Computed values

Crystal, Symmetry, Method, Result
monoclinic P6 Si1 Sn5, "Cm, no. 8", r2SCAN+D3(BJ), average distance from Si to its 4 nearest neighbors 2.370 Å; average distance from Sn to its 4 nearest neighbors 2.596 Å
SiGe3N4O2, P1, r2SCAN, average distance from Si to its 4 nearest neighbors 1.706 Å
Al2SiGeTe6, Cm, r2SCAN+rVV10, average distance from Si to its 4 nearest neighbors 2.466 Å; average distance from Ge to its 4 nearest neighbors 2.519 Å
Si3Ge, C2/m, r2SCAN, average distance from Si to its 4 nearest neighbors 2.372 Å
Ba4SiGeS4Se4, Pm, r2SCAN, average distance from Si to its 4 nearest neighbors 2.201 Å; average distance from Ge to its 4 nearest neighbors 2.280 Å
monoclinic In2 O7 Si2, "P2₁/c, no. 14", HSE06, average distance from Si to its 4 nearest neighbors 1.624 Å
Cu4Hg2SiGeS8, Pm, r2SCAN, average distance from Si to its 4 nearest neighbors 2.151 Å; average distance from Ge to its 4 nearest neighbors 2.247 Å
Zn2SiGeN4, Pc, r2SCAN, average distance from Si to its 4 nearest neighbors 1.748 Å; average distance from Ge to its 4 nearest neighbors 1.857 Å